| Compound | Space group | Case | Method | Remark | Result |
|---|---|---|---|---|---|
| hexagonal Pt2Si3 | P6_3/mmc, hexagonal | DFT-r2SCAN optimised crystal structure | HSE06 | - | Sharvin conductance per unit area through the (0001) plane 0.492 ×10¹⁵ S/m²; Sharvin conductance per unit area through the (10-10) plane 0.622 ×10¹⁵ S/m²; Sharvin conductance per unit area through the (11-20) plane 0.619 ×10¹⁵ S/m²; Sharvin conductance per unit area through the (10-11) plane 0.611 ×10¹⁵ S/m² |
| In-Ga-Zn oxide (amorphous, 2:1:2 metal atomic ratio) | - | O atom (bonded to 2 In and 1 Zn; 3.00 Å from the defect) at an O vacancy (charge +2; the missing O was bonded to 1 In, 1 Ga and 1 Zn; nearest metals Zn at 2.3 Å, Ga at 2.7 Å, In at 3.0 Å, In at 3.1 Å and Ga at 3.4 Å) | LAK on r2SCAN geometries | such values missed their lab check; a learned potential made the glass | ¹⁷O NMR quadrupolar coupling parameter C_Q 5.06 MHz |